First-principles data

HSE06 run on monoclinic LaSc3S6 (space group P2_1/m, #11) finished: theoretical min. direct gap = 1.42 eV
PBE0 run on orthorhombic ordered Ba0.5Sr0.5Dy2O4 (space group Pmc2_1, #26) (remark: 4f levels left out) finished: theoretical min. direct gap = 5.67 eV, theoretical energy gap including spin-orbit interaction = 5.66 eV
HSE06 run on orthorhombic Gd5Y3O12 (space group I2_12_12_1, #24) finished: theoretical min. direct gap = 5.33 eV
HSE06 run on orthorhombic Mg2ZnTe3 (space group Imm2, #44) finished: theoretical min. direct gap = 2.87 eV